tetragonal CoRh4 in No. 87, on the lattice of IrRh4 by BLYP => DOS within ~0.2 eV of E_F 1.685 states/eV per atom, spin polarization near the Fermi level -5.17 %, largest local spin magnetic moment μ_spin 1.946 Bohr magnetons
orthorhombic Cd3STe2 in No. 44 by PET-OMAD-S (machine-learned potential) => average volume per atom 30.7 Å^3/atom
monoclinic GaAlSb2 in No. 8 by DFT (PBEsol) => calculated band-gap energy 0.36 eV
monoclinic Na2BaSrB2O6 in No. 8 by r2SCAN meta-GGA => calculated band-gap energy 4.39 eV